Si3N4, N primary knock-on atom (PKA), β-Si3N4 structure type, one 15.7 eV recoil event along [-0.17 -0.01 0.19 -1] from a site on a threefold rotation axis with 3-fold silicon coordination, directed 70° away from a bonded neighbour, nitrogen atom 3.8 Å ahead lying 1.2 Å off the initial line of flight, 182-atom supercell at 0 K by HSE06 on r²SCAN geometries (remark: not checked against measurements) → stored energy of the relaxed damage 8.42 eV
cubic MgO (Fm-3m), O primary knock-on atom (PKA), 6-fold coordinated by Mg, 184 atoms in the cell, 0 K, knock-on direction ≈3° from [100] and 3° from an outward bond vector, Mg atom 2.1 Å ahead and 0.1 Å off that line, one run with recoil energy 106 eV by RPBE on r²SCAN geometries (remark: not checked against measurements) → stored energy of the relaxed damage 10.17 eV
Al2O3, Al primary knock-on atom (PKA), corundum structure, PKA coordinated by 6 O, 190-atom supercell, T = 0 K, recoil direction about 3° from [11-20] and 29° from the direction to a bonded neighbor, impact parameter 0.2 Å with the Al atom 4.8 Å ahead, single trajectory at a PKA energy of 42.8 eV by RPBE on r²SCAN geometries (remark: not checked against measurements) → stored energy of the relaxed damage 6.06 eV
cubic SiC (F-43m), C primary knock-on atom (PKA), 4-fold coordinated by Si, 184 atoms in the cell, 0 K, knock-on direction ≈3° from [-1-1-1] and 3° from an outward bond vector, Si atom 1.9 Å ahead and 0.1 Å off that line, one run with recoil energy 46.9 eV by HSE06 on r²SCAN geometries (remark: not checked against measurements) → stored energy of the relaxed damage 14.75 eV
HfO2, O primary knock-on atom (PKA), monoclinic baddeleyite structure, axes a < b < c, β = 99°, bonded to 4 Hf, 192-atom cell at 0 K, kicked along [0.17 -1 0.28], 30° from pointing at a bonded neighbour, on a line that passes 1.1 Å from the Hf atom 1.9 Å ahead, one trajectory after a recoil of 35.7 eV by PBEsol on r²SCAN geometries (remark: not checked against measurements) → stored energy of the relaxed damage 5.40 eV
hexagonal AlN (P6_3mc), N primary knock-on atom (PKA), wurtzite, PKA bonded to 4 Al, 192-atom supercell at 0 K, launched toward a bonded neighbor about 3° off that bond axis, 3° from the direction to a bonded neighbor, 71° from the c axis, impact parameter 0.1 Å with the Al atom 1.9 Å ahead by r²SCAN molecular dynamics (remark: not checked against measurements) → stored energy of the relaxed damage for a recoil energy of 39.1 eV 11.65 eV, stored energy of the relaxed damage for a recoil energy of 42.8 eV 11.65 eV
cubic C (Fd-3m), C primary knock-on atom (PKA), 4-fold coordinated by C, 184 atoms in the cell, 0 K, knock-on direction ≈3° from [111] and 3° from an outward bond vector, C atom 1.5 Å ahead and 0.1 Å off that line, one run with recoil energy 35.7 eV by HSE06 on r²SCAN geometries (remark: not checked against measurements; run without spin, though a magnetic state lies lower) → stored energy of the relaxed damage 17.44 eV
SiO2, Si primary knock-on atom (PKA), α-quartz phase, one run, 39.1 eV primary knock-on atom with 4 bonds to O, 180 atoms, T = 0 K, initial velocity along [0.5 0.5 -1 -0.51] at 36° to one of its bond vectors, aimed 0.7 Å off the O atom 3.4 Å ahead by HSE06 on r²SCAN geometries (remark: not checked against measurements) → stored energy of the relaxed damage 8.63 eV
cubic SiGe (F-43m), Si primary knock-on atom (PKA), T = 0 K, 144 atoms, CN = 4 (Ge), initial velocity along [-1 -0.72 0.65], 11° off the PKA→bonded neighbor vector, impact parameter b = 0.5 Å to Ge 2.4 Å ahead by r²SCAN molecular dynamics (remark: not checked against measurements) → stored energy of the relaxed damage for a recoil energy of 20.6 eV 6.91 eV
Si2N2O, O primary knock-on atom (PKA), sinoite structure, c < b < a, PKA bonded to 2 Si, 200-atom supercell, 0 K, recoil along [-0.25 0.08 -1], 75° from the direction to a bonded neighbor, impact parameter 0.5 Å with the Si atom 4.8 Å ahead by r²SCAN molecular dynamics (remark: not checked against measurements) → stored energy of the relaxed damage for a recoil energy of 10.9 eV 7.25 eV, stored energy of the relaxed damage for a recoil energy of 11.9 eV 7.30 eV
GaAs (F-43m), recoiling As atom, bonded to 4 Ga, 144-atom cell at 0 K, kicked along [-0.08 -1 -0.75], 33° from pointing at a bonded neighbour, on a line that passes 0.6 Å from the As atom 4.0 Å ahead, one trajectory after a recoil of 24.8 eV by r2SCAN meta-GGA (remark: not checked against measurements) → stored energy of the relaxed damage 8.22 eV